Simulation summary

crystal & space group & theory & result \\
\hline
Mg2Ge2As3P & C2 & Boltzmann equation in r²SCAN & relative coherence contribution to the lattice thermal conductivity at 300 K (BTE, r2SCAN) 0.53 %; κph anisotropy ratio (max/min, 300 K, r2SCAN-BTE) 1.14; κ_lat along the lowest-conductivity axis (T = 300 K, BTE, r²SCAN) 13.52 W/mK; r2SCAN Boltzmann-equation mean phonon linewidth relative to frequency at 300 K 0.75 %; r²SCAN-calculated mean κph at 300 K 14.26 W/mK \\
rhombohedral ordered Mg0.5Cd0.5Te0.5S0.5 & R3m & Boltzmann equation in r²SCAN+rVV10 & relative coherence contribution to the lattice thermal conductivity at 300 K (BTE, r2SCAN) 1.14 %; κ_lat anisotropy (most conductive over least conductive direction) at T = 300 K in r2SCAN with a dispersion correction 1.5; minimum over directions of the lattice thermal conductivity (LTC) at 300 K using r²SCAN with a dispersion correction 5.22 W/mK; mean relative phonon linewidth at 300 K (dispersion-corrected r2SCAN) 1.4 %; κl,avg (300 K, phonon BTE, r2SCAN) 6.97 W/mK \\
CuPt-ordered InGaP2 & R3m & Boltzmann equation in r²SCAN+rVV10 & relative coherence contribution to the lattice thermal conductivity at 300 K (BTE, r2SCAN) 0.20 %; κph anisotropy ratio (max/min, 300 K, r2SCAN-BTE) 1.11; κ_lat along the lowest-conductivity axis (T = 300 K, BTE, r²SCAN) 41.60 W/mK; r2SCAN Boltzmann-equation mean phonon linewidth relative to frequency at 300 K 0.46 %; κl,avg (300 K, phonon BTE, r2SCAN) 44.72 W/mK \\
tetragonal Ag2GaBS4 & I-4 & Boltzmann equation in r²SCAN+rVV10 & relative coherence contribution to the lattice thermal conductivity at 300 K (BTE, r2SCAN) 15.88 %; κph anisotropy ratio (max/min, 300 K, r2SCAN-BTE) 1.41; κ_lat along the lowest-conductivity axis (T = 300 K, BTE, r²SCAN) 0.72 W/mK; r2SCAN Boltzmann-equation mean phonon linewidth relative to frequency at 300 K 3.68 %; κl,avg (300 K, phonon BTE, r2SCAN) 0.92 W/mK \\
sulvanite Cu3NbTe4 & P-43m & Boltzmann equation in r²SCAN & relative coherence contribution to the lattice thermal conductivity at 300 K (BTE, r2SCAN) 0.98 %; κph anisotropy ratio (max/min, 300 K, r2SCAN-BTE) 1.00; κ_lat along the lowest-conductivity axis (T = 300 K, BTE, r²SCAN) 5.01 W/mK; r2SCAN average phonon linewidth-to-frequency ratio at 300 K 1.1 %; r²SCAN-calculated mean κph at 300 K 5.01 W/mK \\
orthorhombic CsLaZnTe3 & Cmcm & Boltzmann equation in r²SCAN+rVV10 & relative coherence contribution to the lattice thermal conductivity at 300 K (BTE, r2SCAN) 10.53 %; κph anisotropy ratio (max/min, 300 K, r2SCAN-BTE) 3.70; κ_lat along the lowest-conductivity axis (T = 300 K, BTE, r²SCAN) 0.39 W/mK; r2SCAN Boltzmann-equation mean phonon linewidth relative to frequency at 300 K 3.10 %; average lattice thermal conductivity at 300 K (r2SCAN+rVV10) 0.882 W/mK \\
rhombohedral CdInPSe & R3m & Boltzmann equation in r²SCAN & relative coherence contribution to the lattice thermal conductivity at 300 K (BTE, r2SCAN) 0.00 %; κph anisotropy ratio (max/min, 300 K, r2SCAN-BTE) 1.14; κ_lat along the lowest-conductivity axis (T = 300 K, BTE, r²SCAN) 9.68 W/mK; r2SCAN Boltzmann-equation mean phonon linewidth relative to frequency at 300 K 1.40 %; r²SCAN-calculated mean κph at 300 K 10.6 W/mK \\
rhombohedral InSbTe3 & R3m & Boltzmann equation in r²SCAN+rVV10 & relative coherence contribution to the lattice thermal conductivity at 300 K (BTE, r2SCAN) 18.70 %; r2SCAN Boltzmann-equation mean phonon linewidth relative to frequency at 300 K 5.66 %; κl,avg (300 K, phonon BTE, r2SCAN) 0.75 W/mK \\
zinc-blende thallium phosphide & - & Boltzmann equation in r²SCAN & relative coherence contribution to the lattice thermal conductivity at 300 K (BTE, r2SCAN) 1.00 %; r2SCAN Boltzmann-equation mean phonon linewidth relative to frequency at 300 K 0.70 % \\
BiGa2S4 & P4/nnc & Boltzmann equation in r²SCAN+rVV10 & relative coherence contribution to the lattice thermal conductivity at 300 K (BTE, r2SCAN) 4.39 %; κph anisotropy ratio (max/min, 300 K, r2SCAN-BTE) 2.17; κ_lat along the lowest-conductivity axis (T = 300 K, BTE, r²SCAN) 3.47 W/mK; r2SCAN Boltzmann-equation mean phonon linewidth relative to frequency at 300 K 1.61 %; κl,avg (300 K, phonon BTE, r2SCAN) 4.82 W/mK; average κ_lat (r2SCAN+vdW, 300 K, grain size 20 nm) 1.51 W/mK \\
Cd5In2Te8 & I-4m2 & Boltzmann equation in r²SCAN & relative coherence contribution to the lattice thermal conductivity at 300 K (BTE, r2SCAN) 3.23 %; κph anisotropy ratio (max/min, 300 K, r2SCAN-BTE) 1.21; κ_lat along the lowest-conductivity axis (T = 300 K, BTE, r²SCAN) 2.40 W/mK; r2SCAN Boltzmann-equation mean phonon linewidth relative to frequency at 300 K 1.96 %; r²SCAN-calculated mean κph at 300 K 2.56 W/mK \\
orthorhombic Ga2SiO5 & Pnnm & Boltzmann equation in r²SCAN & relative coherence contribution to the lattice thermal conductivity at 300 K (BTE, r2SCAN) 10.00 %; r2SCAN Boltzmann-equation mean phonon linewidth relative to frequency at 300 K 2.91 %; r²SCAN-calculated mean κph at 300 K 5.35 W/mK \\
tetragonal ordered Mg0.25Cd0.25Zn0.5Se & I-42m & Boltzmann equation in r²SCAN+rVV10 & relative coherence contribution to the lattice thermal conductivity at 300 K (BTE, r2SCAN) 1.52 %; κph anisotropy ratio (max/min, 300 K, r2SCAN-BTE) 1.11; κ_lat along the lowest-conductivity axis (T = 300 K, BTE, r²SCAN) 6.58 W/mK; mean relative phonon linewidth at 300 K (dispersion-corrected r2SCAN) 1.1 %; κl,avg (300 K, phonon BTE, r2SCAN) 7.07 W/mK \\
tetragonal Ca11(CN2)2N6 & P42/mnm & Boltzmann equation in r²SCAN & relative coherence contribution to the lattice thermal conductivity at 300 K (BTE, r2SCAN) 32.30 %; r2SCAN Boltzmann-equation mean phonon linewidth relative to frequency at 300 K 5.95 % \\
trigonal K4Hf5O12 & P-3m1 & Boltzmann equation in r²SCAN & relative coherence contribution to the lattice thermal conductivity at 300 K (BTE, r2SCAN) 13.40 %; κph anisotropy ratio (max/min, 300 K, r2SCAN-BTE) 1.44; lattice thermal conductivity along the least conductive direction at 300 K (r2SCAN) 3.11 W/mK; r2SCAN Boltzmann-equation mean phonon linewidth relative to frequency at 300 K 2.77 %; κl,avg (300 K, phonon BTE, r2SCAN) 4.01 W/mK \\
rhombohedral CdGaSbS & R3m & Boltzmann equation in r²SCAN+rVV10 & relative coherence contribution to the lattice thermal conductivity at 300 K (BTE, r2SCAN) 0.46 %; κph anisotropy ratio (max/min, 300 K, r2SCAN-BTE) 1.17; κ_lat along the lowest-conductivity axis (T = 300 K, BTE, r²SCAN) 10.86 W/mK; r2SCAN Boltzmann-equation mean phonon linewidth relative to frequency at 300 K 0.98 %; κl,avg (300 K, phonon BTE, r2SCAN) 12.12 W/mK \\